Computed values

Crystal  Space group  Case  Theory  Remark  Result
lanthanum aluminum silicide (La₂AlSi₂)  Cmcm, no. 63  -  r2SCAN meta-GGA  -  ΔHf -0.74 eV per atom
gallium hafnium nitride (GaHf₁₁N₁₂)  P-62m, no. 189  -  r2SCAN meta-GGA  -  calculated density 12.70 g/cm³; E_hull (compound itself excluded from the hull) 54 meV/atom; atomization energy per atom 7.21 eV per atom; electronic DOS g(EF) 0.13 per eV per atom
Co2CuGe  P-3m1  -  r2SCAN meta-GGA  -  maximum on-site magnetic moment 1.64 Bohr magnetons; Js 0.77 T; unsigned degree of spin polarisation at EF 13 %; lowest energy among non-FM spin configurations, referenced to FM 22 meV per magnetic atom
barium cyanamide (BaCN₂)  R-3m, no. 166  (01-12) surface plane  r²SCAN+rVV10  -  valence band maximum below the vacuum level 4.00 eV
Zr5Al2Si  Cmcm  interstitial He  r2SCAN meta-GGA  -  He–host binding energy for a single guest atom -1.83 eV; ΔV_rel(He_i) 5.0 Å^3; He-induced change in net cell magnetic moment (one atom added) 0.00 Bohr magnetons
BaSrPdAg intermetallic  Pmmn, no. 59  (001) surface plane  r2SCAN meta-GGA  -  γ_surf 0.26 J m-2
lithium yttrium iodide (Li₃YI₆)  C2/m, no. 12  -  r²SCAN+rVV10  -  V/N 33.1 Å^3/atom
hafnium tin oxide (HfSnO₄)  Pmn2₁, no. 31  -  r²SCAN+rVV10  -  electron effective mass m* 0.40 m0
magnesium zinc tin selenide (MgZnSnSe₄)  I-4, no. 82  -  r²SCAN+rVV10  -  magnetic moment per atom 0.00 μ_B/atom
thallium tin bromide (TlSnBr₃)  Cmcm, no. 63  -  r²SCAN+rVV10  -  ΔHf -0.88 eV per atom
Ga-doped Si (3×10¹³ cm⁻³) under +0.1% strain  -  -  VASP (r²SCAN)  the next with an even envelope  ΔE to the next level 6.77 meV
rhodium tantalum oxide (RhTaO₄)  I4₁md, no. 109  -  r²SCAN+rVV10  -  V/N 11.1 Å^3/atom
LaAgPb  P-62m  (11-21) surface  RPBE  -  dissociative adsorption barrier of gas-phase NH₃ (RPBE) 0.34 eV; RPBE energy barrier for NH₃ dissociation from the molecularly adsorbed state 1.11 eV; RPBE transition-state energy for NH₃ dissociation 0.34 eV; ΔE_ads of undissociated NH₃ at the RPBE level -0.77 eV; RPBE energy of NH₃ fragments coadsorbed on neighboring sites -0.42 eV
⅔ I + ⅓ H on Si(111)  -  -  VASP (PBE)  -  E_grafting -0.363 eV per site
rubidium hexafluorobismuthate (RbBiF₆)  R-3, no. 148  -  r²SCAN+rVV10  -  hole effective mass in the heaviest direction 29.36 m0; splitting between the top two valence bands at the VBM 0.09 eV; minimum energy separation to the next conduction band for states near the CBM 5.00 eV; smallest energy separation to the next band among states near the valence band maximum 0.00 eV
barium gadolinium aluminum oxide (Ba₂GdAlO₅)  P2₁/m, no. 11  -  r2SCAN meta-GGA  -  calculated smallest direct gap 4.08 eV
TiN gate/9 ML AlN barrier/GaN channel stack (strain −2.4%, In in channel plane 3)  -  -  Ours   (PBE)  planes in order from the GaN  carrier density per unit area 21.6 10¹²/cm²; barrier height (mean) 1.94 eV; minimum nitride-plane buckling 0.61 angstrom; depth of the two-dimensional electron gas 5.97 angstrom; intersubband spacing 1.17 eV
calcium indium oxide (Ca₃In₂O₆)  C2, no. 5  -  r2SCAN meta-GGA  -  calculated smallest direct gap 3.45 eV
AlN: AlN with 5 N added, in charge state +2, structure a9b2ab  -  -  Ours   (PBEsol)  -  energy relative to the initial configuration 0.75 eV
Rb₂HfTeO₆  Fm-3m, no. 225  -  r2SCAN meta-GGA  -  self-trapping energy for holes 0.38 eV; ε_STH − ε_VBM 1.46 eV
CaNi₂Ga intermetallic  Fm-3m, no. 225  (110) surface plane, without spin polarization  r2SCAN meta-GGA  -  work function Φ 2.65 eV
Ti₄Ge₂N₃  P6₃/mmc, no. 194  -  r2SCAN meta-GGA  -  ΔHf -1.39 eV per atom
BaYCu₄ intermetallic  Pmma, no. 51  -  r2SCAN meta-GGA  -  ΔHf -0.12 eV per atom
silver homoepitaxy on the (100) surface at a growth temperature of 412 K and a growth rate of 100 ML/s  -  -  GGA-PBE  -  terrace diffusion barrier Ed 0.434 eV; migration barrier over a descending step 0.500 eV
WSe₂ (dopant: Nb, doping density: 10^20.56/cm³, growth: 650 °C at anion share 0.3)  -  -  VASP (PBEsol)  -  log10 hole carrier concentration (cm-3) 20.56; acceptor energy level 0.0789 eV; supersaturation Δμ -0.202 eV
calcium carbide (CaC₆)  R-3m, no. 166  (0001) surface plane, alternate slab termination  r²SCAN+rVV10  -  work function Φ 3.18 eV
ZnTe (dopant: As, doping density: 10^16.9/cm³, growth: 600 °C at anion share 0.5)  -  -  VASP (PBEsol with hybrid band edges)  an upper limit  base-10 logarithm of the compensating charge per cubic centimeter 12
WS₂ grown in a hydrogen ambient (10^−3.5 bar, 900 °C, anion share 0.3) with Ta at a doping level of 10^20.23 cm⁻³ and given a post-growth anneal at 425 °C  -  -  Ours   (r²SCAN)  hydrogen from H2 or its compound with the anion, whichever gives it the lower chemical potential  log10 hole carrier concentration (cm-3) 20.23; acceptor energy level 0.110 eV; solid solubility as log10(atoms/cm³) 20.69; supersaturation Δμ -0.282 eV
Bi(IO₃)₂Cl  P-3, no. 147  -  r2SCAN meta-GGA  -  hole effective mass in the heaviest direction 14.53 m0; splitting between the top two valence bands at the VBM 0.30 eV; minimum energy separation to the next conduction band for states near the CBM 0.00 eV; smallest energy separation to the next band among states near the valence band maximum 0.04 eV
HfBrCl  P-3m1, no. 164  -  HSE06+D3  -  ΔHf -1.54 eV per atom
NaTl₃OBr₂(011) slab  Imm2, no. 44  -  rev-vdW-DF2  perhaps lowered by a distortion  γ_surf 0.11 J m-2
LiNO3  R-3c  -  rev-vdW-DF2  -  magnetic moment per atom 0.00 μ_B/atom